With r2SCAN+rVV10, we obtain for SiH2(NMe2)2 adsorbed on bare W(110) (adsorbed as the whole molecule, 0.88 per square nanometre) a minimum Si-W distance between adsorbate Si and surface W of 2.49 angstrom, a minimum N-W distance between adsorbate N and surface W of 2.52 angstrom, a minimum H-W distance between adsorbate H and surface W of 1.82 angstrom, a largest change in Si–H bond distance upon adsorption of 0.188 angstrom, a largest change in Si–N bond distance upon adsorption of 0.097 angstrom and a largest change in C–N bond distance upon adsorption of 0.028 angstrom.